Calculated properties

Crystal	Space group	Functional	Average unscreened plasma frequency [eV]
LaRuSn	Pnma, #62	r2SCAN, from the Fermi surface	2.58
Y5Ir2	C2/c	r2SCAN, from the Fermi surface	1.76
AgO	Fm$\bar{3}$m, #225	r2SCAN, from the Fermi surface	6.81
Y$_{3}$Ru$_{2}$Ge$_{3}$	Cmcm, #63	r2SCAN+rVV10, from the Fermi surface	2.18
Ni$_{2}$CuBe	Fm$\bar{3}$m, #225	r2SCAN, from the Fermi surface	5.26
TiO	P$\bar{6}$2m, #189	r2SCAN+rVV10, from the Fermi surface	1.93
Fe$_{2}$CuGe	F$\bar{4}$3m, #216	r2SCAN, from the Fermi surface	2.95
ZrCl	R$\bar{3}$m, #166	r2SCAN, from the Fermi surface	0.97
CaZn$_{2}$	P6/mmm, #191	r2SCAN, from the Fermi surface	6.44
Th$_{3}$Pt$_{4}$	I$\bar{4}$3d, #220	r2SCAN, from the Fermi surface	3.12
YIrAl	Pnma, #62	r2SCAN, from the Fermi surface	3.48
ThFe3Ni2	P6/mmm	r2SCAN, from the Fermi surface	3.72
Pd3Be	I-42m	r2SCAN, from the Fermi surface	3.30
La$_{4}$CuTe$_{8}$	Pm, #6	r2SCAN+rVV10, from the Fermi surface	3.23
distorted 1T-NbTe$_{2}$	-	r2SCAN+rVV10, from the Fermi surface	2.08
Lu$_{3}$Ir	Pnma, #62	r2SCAN+rVV10, from the Fermi surface	2.18